Simulation summary

[r²SCAN+rVV10 on r²SCAN geometries] Si(100)-(2×1), with one F on each dimer atom, one impact of a neutral 75 eV Ar atom, incident along the normal, aimed at a point 0.1 Å from the middle of the widest gap between the top atoms, on a line that passes 1.89 Å from Si 1.2 Å below the top and 0.15 Å from Si 2.5 Å below the top, slab at 0 K, at the moment of the greatest force on the projectile (remark: not checked against measurements; one trajectory, not a mean): potential energy (relative to the slab at rest and the projectile far away) = 34.93 eV
[r²SCAN] β-phase Si3N4(0001) with NH2 at 6.0 and NH at 6.0 per nm², following replacement of 4.0 NH2 per nm² with F, one impact of a neutral 50 eV Ar atom, incident along the normal, on a line that passes 1.43 Å from F 0.2 Å below the top and 1.64 Å from H 0.8 Å below the top, slab at 0 K, at the moment of the greatest force on the projectile (remark: not checked against measurements; one trajectory, not a mean): potential energy (relative to the slab at rest and the projectile far away) = 20.60 eV
[PBEsol on r²SCAN geometries] hydroxylated monoclinic HfO2(-111), with 2.3 terminal OH and 2.3 bridging OH per nm², after adding 6.1 HF per nm², one impact of a neutral 25 eV Ar atom, incident along the normal, aimed at a point 0.1 Å from the highest Hf atom, on a line that passes 1.56 Å from H 0.9 Å above the top and 1.62 Å from H 0.8 Å above the top, slab at 0 K, at the moment of the greatest force on the projectile (remark: not checked against measurements; one trajectory, not a mean): potential energy (relative to the slab at rest and the projectile far away) = 8.77 eV
[r²SCAN+rVV10 on r²SCAN geometries] bare Ru(0001), one impact of a neutral 75 eV Ar atom, incident along the normal, aimed at a point 0.1 Å from the middle of the widest gap between the top atoms, on a line that passes 1.46 Å from Ru at the top and 1.58 Å from Ru at the top, slab at 0 K, at the moment of the greatest force on the projectile (remark: not checked against measurements; one trajectory, not a mean): potential energy (relative to the slab at rest and the projectile far away) = 44.72 eV